Calculated properties

At the HSE06 level, monoclinic CaMgPN3 in Cm ((1+1) SL) shows a median photon energy of the optical transitions of 9.656 eV.
At the r2SCAN level, Zr8Cu2AsP in P4/m (2 + 2 superlattice) shows an E_f of -0.59 eV atom⁻¹.
At the TM level, tetragonal BaAg2SbAs in I4mm ((3+3) SL) shows an electronic density of states near the Fermi level (within about 0.4 eV) of 0.354 states/eV per atom.
At the PBEsol level, cubic Hf3Si in Pm-3n shows an E_f of -0.28 eV atom⁻¹.
According to PBEsol, orthorhombic ZrIr2Sn in Cmcm has an electronic density of states near the Fermi level (within about 0.4 eV) of 0.446 states/eV per atom.
According to PBEsol, tetragonal Ti4WRu3 in P4/mmm has an E_f of -0.56 eV atom⁻¹.
At the PET-OMAD-S (machine-learned potential) level, trigonal Hf2C in P-3m1 shows an average volume per atom of 16.2 Å³ per atom.
At the PBEsol level, cubic TiCo in Pm-3m shows a lattice parameter a of 2.937 Å, a theoretical density of 7.002 g cm⁻³, an average distance from each atom to its closest neighbor of 2.543 Å and an average distance d_avg from Ti to the 8 nearest atoms of 2.543 Å. Measurements on it find a = 2.994 Å (bcc, 298 K).
At the r2SCAN level, tetragonal Pt2Ni in I4/mmm shows a net magnetic moment μ of 0.58 Bohr magnetons per atom.
At the r2SCAN level, tetragonal Pt4CoNi in P4/nmm ((2+2) SL) shows a net magnetic moment μ of 0.74 Bohr magnetons per atom.
According to MS-PBEl, TaWAs2 in Pmc21 (1 + 1 superlattice) has an electronic density of states near the Fermi level (within about 0.4 eV) of 0.425 states/eV per atom.
According to HSE06, rhombohedral CdHgC2N4 in R-3m ((2+2) SL) has an E_f of 0.31 eV atom⁻¹.